First-principles data

gaseous PHF⁺, singlet, cation of: fluorohydridophosphorus by ωB97X-D3(BJ) -> P–H interatomic distance 1.431 Å, P–F interatomic distance 1.520 Å, F–P–H angle 97 deg